First-principles data

According to r²SCAN (VASP), interstitial platinum at an intrinsic stacking fault on the (111) plane of Si in Fd-3m, no. 227 (charge state 0) (remark: not checked against measurements) has a segregation energy (on the lowest site in the fault, negative if bound) of -0.425 eV.

According to PBEsol on r²SCAN geometries, Re substituting for Ir at the unstable stacking fault for 1/6[11-2] slip on (111) in Ir in Fm-3m, no. 225 (remark: not checked against measurements) has a segregation energy (on the site nearest the fault plane, negative if bound) of 0.102 eV and a segregation energy (on the lowest site near the fault, negative if bound) of -0.125 eV.

According to RPBE on r²SCAN geometries, the Ru vacancy at the coherent twin boundary on (111) in Ru in Fm-3m (remark: not checked against measurements; the reference site may not be converged) has a segregation energy (on the site nearest the fault plane, negative if bound) of -0.063 eV and a segregation energy (on the lowest site near the fault, negative if bound) of -0.131 eV.

At the PBEsol on r²SCAN geometries level, substitutional C on the Si site at a stacking fault on the (110) plane in WSi<sub>2</sub> in I4/mmm, no. 139 (R = 1/4[1-11]) (remark: not checked against measurements; a lower structure may be missing) shows a segregation energy (on the site nearest the fault plane, negative if bound) of 0.055 eV and a segregation energy (on the lowest site near the fault, negative if bound) of -0.092 eV.

At the r2SCAN level, Sb on Nb's site at the top of the slip by 1/2[1-11] on (110) in Nb in Im-3m (remark: not checked against measurements) shows a segregation energy (on the site nearest the fault plane, negative if bound) of -0.045 eV and a change in the fault energy per 1% of sites (estimated for a dilute random solution) of 10.7 mJ/m².

According to HSE06 on r²SCAN geometries, Br substituting for Te at an intrinsic stacking fault (ISF) on (111) in ZnTe in F-43m, no. 216 (charge state +1) (remark: not checked against measurements) has a segregation energy (on the site nearest the fault plane, negative if bound, from the side of the polar fault on which the guest's energy is lower) of -0.005 eV.

At the r2SCAN level, aluminum on an indium site at an antiphase domain boundary lying on (110) in InAs in F-43m, no. 216 (laterally displaced from the ideal structure, net charge 0 e (e > 0)) (remark: not checked against measurements; the reference site may not be converged) shows a segregation energy (on the site nearest the fault plane, negative if bound) of 0.201 eV and a segregation energy (on the lowest site near the fault, negative if bound) of 0.059 eV.

At the BEEF-vdW on rescaled rev-vdW-DF2 geometries level, N substituting for one Si atom in the outermost atomic layer of Si-terminated PtSi(011) (axis convention b < a < c, N relaxes away from the substitutional site) (remark: the same calculation in rev-vdW-DF2 missed its lab check on pure metals; reference state: a whole plane shifted sideways, so it may depend on the slab's size) shows a segregation energy (from the like site 5.1 Å deep, negative if this site is favored) of -0.43 eV.

According to PBEsol on r²SCAN geometries, Te substituting for Sb at an intrinsic stacking fault (ISF) on (111) in GaSb in F-43m, no. 216 (charge state +1) (remark: not checked against measurements) has a segregation energy (on the site nearest the fault plane, negative if bound, from the side of the polar fault on which the guest's energy is lower) of -0.026 eV.

At the RPBE on r²SCAN geometries level, Bi substituting for W at the unstable stacking fault for 1/2[1-11] slip on (110) in W in Im-3m, no. 229 (remark: not checked against measurements) shows a segregation energy (on the site nearest the fault plane, negative if bound) of -1.349 eV.

At the HSE06 on r²SCAN geometries level, Si substituting for Al at a prismatic stacking fault (PSF) on (11-20) in AlN in P6<sub>3</sub>mc, no. 186 (shift vector 1/2[1-101], supercell charge +1) (remark: not checked against measurements) shows a segregation energy (on the site nearest the fault plane, negative if bound) of 0.085 eV and a segregation energy (on the lowest site near the fault, negative if bound) of -0.172 eV.

According to r2SCAN, Mg_Zr at the (111) CTB with a cation twin plane in ZrN in Fm-3m, no. 225 (remark: not checked against measurements; the reference site may not be converged) has a segregation energy (on the site nearest the fault plane, negative if bound) of 1.054 eV, a segregation energy (on the lowest site near the fault, negative if bound) of -0.049 eV and a change in the fault energy per 1% of sites (estimated for a dilute random solution) of 14.7 mJ/m².